Simulation summary

Ti-Mo-Ru compound Ti5MoRu4 [P4/mmm, no. 123], (110) surface, film 8.6 angstroms in thickness | HSE06 | near-Fermi-level density of states (DOS, window half-width ≈ 0.2 eV) 0.565 states/eV per atom
yttrium sulfide (YS), (001)-oriented slab, ~11 Å thick, outermost Y replaced by Gd | PBEsol | near-Fermi-level density of states (DOS, window half-width ≈ 0.2 eV) 0.933 states/eV per atom | DOS spin polarization near EF -48.99 % | largest single-site spin moment (m_max) 6.788 μ_B
Nb6Mn5Ru [Immm], (001) surface, 19.4 Å film | r2SCAN | near-Fermi-level density of states (DOS, window half-width ≈ 0.2 eV) 0.497 states/eV per atom
Ti2AlN [P63/mmc], (10-10) surface, 10.3 Å film | LDA | near-Fermi-level density of states (DOS, window half-width ≈ 0.2 eV) 0.763 states/eV per atom
RuPt2 [I4/mmm], (001) surface, 11.7 Å film | rev-vdW-DF2 | near-Fermi-level density of states (DOS, window half-width ≈ 0.2 eV) 1.318 states/eV per atom
ScAu5, (010) film, about 8 Å thick, with Cu for the outermost Au | PBEsol (remark: doubtful) | near-Fermi-level density of states (DOS, window half-width ≈ 0.2 eV) 0.507 states/eV per atom
zirconium titanium ruthenium nitride (Zr2TiRuN4) [P2_1/m, no. 11], (010) surface, film 4.8 angstroms in thickness | PBEsol | near-Fermi-level density of states (DOS, window half-width ≈ 0.2 eV) 0.476 states/eV per atom
Hf-Au compound Hf2Au3 [I4/mmm, no. 139], (110) surface, film 4.9 angstroms in thickness | r2SCAN | near-Fermi-level density of states (DOS, window half-width ≈ 0.2 eV) 0.800 states/eV per atom
europium gold arsenide (EuAuAs) [P6_3/mmc, no. 194] | r2SCAN | near-Fermi-level density of states (DOS, window half-width ≈ 0.2 eV) 0.399 states/eV per atom | DOS spin polarization near EF 94.62 % | largest single-site spin moment (m_max) 6.915 μ_B
Au2Ag3Cu2 [Cmmm], (110) surface, 12.0 Å film | HSE03 | near-Fermi-level density of states (DOS, window half-width ≈ 0.2 eV) 0.233 states/eV per atom
cobalt palladium antimonide (CoPdSb2) [P-3m1, no. 164] | HSE06 | near-Fermi-level density of states (DOS, window half-width ≈ 0.2 eV) 0.417 states/eV per atom | average Fermi velocity 7.282 10⁵ m/s
gadolinium chromium silicide (GdCr2Si2) [I4/mmm, no. 139], (100) surface, film 3.8 angstroms in thickness | r2SCAN | near-Fermi-level density of states (DOS, window half-width ≈ 0.2 eV) 0.488 states/eV per atom | largest single-site spin moment (m_max) 6.933 μ_B